DFT results

- TaNi2Si2 in Fmmm: DFT (PBEsol) volume 13 Å³/atom
- Ba4MgSn in P4/mmm, #123: PET-MAD-S 1.6 (machine-learned potential) volume 49 Å³/atom
- FeIr2Rh, (100) slab, thickness ≈ 8 Å, indexed as {110} in the underlying tetragonal cell: DFT (PBEsol) net moment 0.8 μB/atom
- CaF2 in Fm-3m, Er substituting for Ca, 1 in 8: TASK net spin moment of the cell 2 μB, largest spin moment on one atom 2.035 μB
- CoNi2Cu2Al5 (110) surface in P4mm, #99, thickness t = 8.2 Å: PET-OMat-S (machine-learned potential) surface energy 1.4 J/m2
- ordered MoSe0.5S1.5 in Pm, #6, freestanding sheet, 1L: rev-vdW-DF2 (remark: doubtful) electron affinity 4.5 eV
- Li2CuSn2 in I41/amd, (101) surface, 8.6 Å film: DFT (PBEsol) surface energy 0.8 J/m2
- 4H-Ge in P63/mmc, #194, W at a substitutional site (site 2 of 2), site fraction 1/32: WC computed gap between filled and empty levels 0.000 eV
- YCu3Al2 in Cmcm, #63, Zr substitutional on Y, site fraction 1/4: HSE06 hybrid DFT substitution energy 0.9 eV
- W2Rh3Zn in P4/mmm: PET-MAD-S 1.6 (machine-learned potential) (remark: without LO-TO splitting) top optical phonon 235 cm-1
- Mg4Co3IrSn4 in I-42m, #121: r2SCAN meta-GGA (remark: doubtful: the cell isn't fully relaxed) volume 19 Å³/atom
- ErRuAuSn in I-4m2, #119: DFT (PBEsol) computed band gap 0.0 eV